Task: estimate the WC result for the Pd3In (111) surface (Pm-3m) (9.1 Å thick).
Answer: density of states within about 0.2 eV of the Fermi level 0.779 states/eV per atom

Q: What does PBEsol give for the TaNb3N4 (100) surface (Imm2) (5.9 Å thick)?
A: The density of states within about 0.2 eV of the Fermi level is 0.632 states/eV per atom.

Task: estimate the PW91 result for a (001) film of Co (about 12 Å thick, with Fe for the outermost Co).
Answer: density of states within about 0.2 eV of the Fermi level 1.272 states/eV per atom, spin polarisation near the Fermi level -71.33 % and largest spin moment on one atom 2.720 μB

Q: What does r²SCAN give for the TiTaC2 (110) surface (P4/mmm) (8.8 Å thick)?
A: The density of states within about 0.2 eV of the Fermi level is 0.238 states/eV per atom.

Task: estimate the PBE+D3(BJ) result for the (001) surface of CdO (Fm-3m) (11.8 Å film).
Answer: density of states within about 0.2 eV of the Fermi level 0.051 states/eV per atom

Task: estimate the PBE result for the HfVN2 (11-20) surface (P-6m2) (8.8 Å thick).
Answer: density of states within about 0.2 eV of the Fermi level 0.529 states/eV per atom

Q: What does PBEsol give for the fcc elemental tin (111) surface (8.2 Å thick)?
A: The density of states within about 0.2 eV of the Fermi level is 0.590 states/eV per atom.

Task: estimate the PBE result for PtPdGe2 (P21/m).
Answer: density of states within about 0.2 eV of the Fermi level 0.259 states/eV per atom

Q: What does r²SCAN give for the TaCo2Al (110) surface (P4/mmm) (3.9 Å thick)?
A: The density of states within about 0.2 eV of the Fermi level is 0.964 states/eV per atom.

Q: What does r²SCAN give for the SiWO4 (100) surface (Cmmm) (9.5 Å thick)?
A: The density of states within about 0.2 eV of the Fermi level is 0.067 states/eV per atom.

Q: What does optB88-vdW give for the face-centered cubic elemental ruthenium (311) surface (6.9 Å thick)?
A: The density of states within about 0.2 eV of the Fermi level is 1.553 states/eV per atom.

Task: estimate the PBEsol result for the (0001) surface of D019 Fe3Ga (P63/mmc) (8.2 Å film).
Answer: density of states within about 0.2 eV of the Fermi level 0.825 states/eV per atom, spin polarisation near the Fermi level -42.91 % and largest spin moment on one atom 2.448 μB

Q: What does PBEsol give for the CoNiAl2 (100) surface (P2_1) (4.6 Å thick) (remark: doubtful)?
A: The density of states within about 0.2 eV of the Fermi level is 0.748 states/eV per atom.

Task: estimate the PBEsol result for the PtAl4 (110) surface (I4/m) (4.4 Å thick).
Answer: density of states within about 0.2 eV of the Fermi level 0.571 states/eV per atom

Q: What does PBEsol give for the Cd3S2Se (11-20) surface (P-3m1) (5.8 Å thick)?
A: The density of states within about 0.2 eV of the Fermi level is 0.342 states/eV per atom.

Task: estimate the PBE result for the zirconium dodecaboride (001) surface (Fm-3m) (3.7 Å thick).
Answer: density of states within about 0.2 eV of the Fermi level 0.497 states/eV per atom

Task: estimate the r²SCAN result for the MgSc2Ga2 (100) surface (P4/mbm) (3.6 Å thick) (remark: doubtful).
Answer: density of states within about 0.2 eV of the Fermi level 1.088 states/eV per atom

Q: What does PBE+D3(BJ) give for an isolated sheet of 1T-Nb2CS2 (2-layer slab)?
A: The density of states within about 0.2 eV of the Fermi level is 0.285 states/eV per atom.

Task: estimate the PBE result for Ni3Si (Pm-3m) (remark: doubtful).
Answer: density of states within about 0.2 eV of the Fermi level 0.462 states/eV per atom

Q: What does PBEsol give for the La3Sc (100) surface (Imm2) (7.2 Å thick)?
A: The density of states within about 0.2 eV of the Fermi level is 1.718 states/eV per atom.

Task: estimate the r²SCAN result for Ta3Cu (Pm-3m).
Answer: density of states within about 0.2 eV of the Fermi level 1.092 states/eV per atom and mean Fermi velocity 3.856 10⁵ m/s

Q: What does PBE give for epsilon-tantalum(III) nitride (P-62m)?
A: The density of states within about 0.2 eV of the Fermi level is 0.097 states/eV per atom.

Task: estimate the WC result for fluorite-type CoSi2 (Fm-3m).
Answer: density of states within about 0.2 eV of the Fermi level 0.339 states/eV per atom and mean Fermi velocity 7.525 10⁵ m/s

Task: estimate the rVV10 result for a sheet of ScNbSe4 (P2/m) (2 layers).
Answer: density of states within about 0.2 eV of the Fermi level 0.174 states/eV per atom

Q: What does PBEsol give for the La2GaAl2As (010) surface (Imm2) (8.7 Å thick)?
A: The density of states within about 0.2 eV of the Fermi level is 0.597 states/eV per atom.

Task: estimate the PBEsol result for the Ru3Ir (100) surface (Imm2) (8.1 Å thick).
Answer: density of states within about 0.2 eV of the Fermi level 1.496 states/eV per atom

Q: What does PBE give for MnP-type VAs (Pnma)?
A: The density of states within about 0.2 eV of the Fermi level is 0.604 states/eV per atom.

Q: What does PBE give for the molybdenum monophosphide (11-20) surface (P-6m2) (4.8 Å thick) (remark: doubtful)?
A: The density of states within about 0.2 eV of the Fermi level is 0.413 states/eV per atom.

Task: estimate the PBE result for a (110) slab of Sc2PtZn (ca. 9 Å thick, outermost scandium exchanged for tantalum).
Answer: density of states within about 0.2 eV of the Fermi level 0.818 states/eV per atom

Task: estimate the r²SCAN result for the PdAuSn8 (010) surface (C222) (17.7 Å thick).
Answer: density of states within about 0.2 eV of the Fermi level 0.424 states/eV per atom

Q: What does PBE give for the (100) surface of WMoSi4 (C2/m) (4.1 Å film)?
A: The density of states within about 0.2 eV of the Fermi level is 0.768 states/eV per atom.

Task: estimate the LDA result for the (001) surface of Co3Se4 (C2/m) (15.8 Å film).
Answer: density of states within about 0.2 eV of the Fermi level 0.947 states/eV per atom, spin polarisation near the Fermi level -2.85 % and largest spin moment on one atom 0.253 μB